Task: estimate the DFT-HSE06 result for a neutral H vacancy in Li4RuH6 (R-3c) (44-atom cell).
Answer: theoretical widest gap near the Fermi level 1.679 eV, theoretical gap between filled and empty levels 1.679 eV, net spin moment of the cell 1 μB and largest spin moment on one atom 0.178 μB

Task: estimate the DFT-r2SCAN result for FMg3Nb2O7 (P1) (closely spaced dopants) (remark: doubtful: it includes the strain energy of another functional's geometry).
Answer: interaction energy of the pair (negative for attraction) 0.057 eV

Task: estimate the DFT-HSE06 result for a sheet of VTeSe4.
Answer: ionization energy 5.20 eV

Task: estimate the PBEsol+DMFT result for Nb2O8TiW (Cmmm).
Answer: largest lasting moment of a d shell in the paramagnet 0.129 μB, largest instantaneous moment of a d shell 1.419 μB and mass enhancement of the quasiparticles 1.083

Q: What does DFT (LDA) give for CuNiTe (F-43m)?
A: The density of states within about 0.2 eV of the Fermi level is 0.517 states/eV per atom and the mean Fermi velocity is 5.925 10⁵ m/s.

Q: What does HSE06+BSE give for an ultrathin sheet of SeTe2 (R3m) (1 monolayer)?
A: The binding energy of the lowest direct exciton is 0.251 eV and the energy of the lowest bright exciton is 1.310 eV.

Q: What does DFT-r2SCAN give for Mo2RuTe4 (P-1)?
A: The formation energy is -0.38 eV/atom.

Task: estimate the DFT-PBEsol result for the (1 1 0) surface of GaMgNbOs (F-43m) (15.5 Å slab).
Answer: surface energy 2.03 J/m2

Q: What does PBEsol+D3(BJ) give for an ultrathin sheet of As (P-3m1) (4 layers thick)?
A: The ionization energy is 4.26 eV.

Q: What does optPBE-vdW give for Hg8SSe3Te4 (C2)?
A: The theoretical band gap is 0.00 eV.

Q: What does DFT-PBEsol give for S at the F position (3-fold site) in B3Be3F4LiO9Sr3 (R3m) (1-in-8 replacement)?
A: The net spin moment of the cell is 1 μB and the largest spin moment on one atom is 0.315 μB.

Q: What does HISS give for Zr at the Ti position in L12 Pt3Ti (doped with 25% zirconium)?
A: The density of states within about 0.4 eV of the Fermi level is 0.235 states/eV per atom.

Q: What does MS1 give for a film with its surfaces parallel to the (110) planes of AuGa2Pt (approximately 9 Å thick, indexed in the unit cell of the ordered structure)?
A: The work function is 4.27 eV.

Q: What does DFT-HSE06 give for AsCaZn (C2/m)?
A: The volume is 23.1 Å³/atom.

Q: What does SCAN+rVV10 give for Rh at the Zr position (6-fold site) in hexagonal OZr (P-62m) (1-in-18 replacement)?
A: The density of states within about 0.4 eV of the Fermi level is 0.212 states/eV per atom.

Task: estimate the DFT-HSE06 result for Fe at the Cu position in Co4CuTa (F-43m) (1-in-4 replacement) (remark: doubtful: it includes the strain energy of another functional's geometry).
Answer: substitution energy -0.82 eV

Q: What does DFT-r2SCAN give for the (11-20) surface of AlB4Mg (P6/mmm) (9.1 Å slab)?
A: The surface energy is 2.62 J/m2.

Q: What does DFT-r2SCAN give for Cu2InNi (Cmcm)?
A: The volume is 13.4 Å³/atom.

Q: What does PET-OMAD-S (machine-learned potential) give for a neutral Ag vacancy in AuAgIn (I4mm) (27-atom cell, from the pure elements)?
A: The formation energy is 0.24 eV.

Task: estimate the HSEsol result for the (0 0 1) surface of Cu4MgP2 (P42/mnm) (7.4 Å slab).
Answer: density of states within about 0.2 eV of the Fermi level 0.304 states/eV per atom

Task: estimate the DFT-PBEsol result for neutral interstitial Cd in Cd4HgS6Zn (P3m1) (36-atom supercell, referenced to the pure elements).
Answer: formation energy 1.50 eV

Q: What does DFT-HSE06 give for Bi2Fe4O8S (Pm) (middle pair) (remark: not the ground state)?
A: The theoretical widest gap near the Fermi level is 2.101 eV, the theoretical gap between filled and empty levels is 2.101 eV, the net spin moment of the cell is 40 μB and the largest spin moment on one atom is 4.246 μB.

Task: estimate the PET-MAD-S 1.6 (machine-learned potential) result for SeTe4Zn5 (I-4m2).
Answer: shear modulus (Hill average) 24.77 GPa, Young's modulus (Hill average) 63.61 GPa, elastic constant C11 87.86 GPa, elastic constant C12 20.77 GPa, elastic constant C13 38.94 GPa and elastic constant C33 68.89 GPa

Q: What does DFT-HSE06 give for a neutral Mo vacancy defect in CaMo2O4 (Cmcm) (supercell size: 42 atoms)?
A: The density of states within about 0.4 eV of the Fermi level is 0.182 states/eV per atom.